compound, symmetry, system, functional, remark, result
monoclinic Al2 Ca3 In4, C2/m, -, PET-OMAD-S (machine-learned potential), -, E_f -0.38 eV/atom
hexagonal Al3 Hf3 Ni2 Rh1, P-62m, -, MACE-MPA-0 (machine-learned potential), without LO-TO splitting, maximum zone-center phonon frequency (no LO-TO splitting) 327 cm⁻¹
monoclinic Co1 Ni2 Se4, C2/m, under biaxial strain of -0.5% in the (010) plane, PBEsol, -, volume per atom 15.6 A^3/atom
monoclinic Bi4 Ge1 Se3, P2/c, -, SevenNet-0 (machine-learned potential), doubtful: it relaxed to a cell whose proportions differ from the given one's by over 8%, E_f -0.15 eV/atom
rhombohedral F6 Fe1 Li1, R-3, -, MS1, -, E_f -2.00 eV/atom
tetragonal Fe1 Ni2 Ti1, I4/mmm, -, r2SCAN, doubtful, density 7.717 g/cm³; nearest-neighbor distance averaged over all atoms 2.548 Å; a 3.603 Å; lattice constant c 7.330 Å; average distance from the Ni site to its 12 nearest neighbors 2.562 Å
hexagonal P1 Sb1 Ti2, P63/mmc, under uniaxial strain of -2% in the [11-20] direction, HSE06, -, calculated VBM–CBM gap 0.00 eV
Fe4Ir2GaGe, P-4m2, -, WC, -, "near-Fermi-level density of states (DOS, window half-width ≈ 0.2 eV) 0.539 states/eV per atom; spin polarization P close to the Fermi level -25.29 %; max. atomic spin moment m_s 2.812 Bohr magnetons"